{"compound": "hexagonal MoTe₈W₃", "space_group": "P6̄m2", "method": "DFT-LDA", "remark": "doubtful: it includes the strain energy of another functional's geometry", "formation energy per atom [eV atom⁻¹]": -0.06}
{"compound": "rhombohedral Al₄AsInP₄", "space_group": "R3m", "method": "PET-MAD-S 1.6+D3(BJ) (machine-learned potential)", "G_Hill [GPa]": 41.41, "Hill-averaged Young's modulus [GPa]": 105.1, "c11 [GPa]": 138.7, "c12 [GPa]": 48.34, "c13 [GPa]": 39.12, "c33 [GPa]": 152.4}
{"compound": "monoclinic AsB₄P₃", "space_group": "Cm", "method": "HSE06 hybrid DFT", "formation energy per atom [eV atom⁻¹]": -0.37}
{"compound": "NaLi2AcP2", "space_group": "P-3m1", "system": "-4.5% biaxial strain in the (0001) plane", "method": "DFT (PBEsol)", "total energy per atom referenced to zero strain [meV atom⁻¹]": 33.72, "average in-plane normal stress (+ tensile, − compressive) [GPa]": -6.433}